Calculated properties

K3SrEu2O6 (C2/m) | hybrid DFT (HSE06) | computed band gap 0.23 eV
TeBr2 (tellurium dibromide) (P1, #1) | r2SCAN+rVV10 shifted to the HSE06 gap | direct absorption at 589 nm 9.6 per μm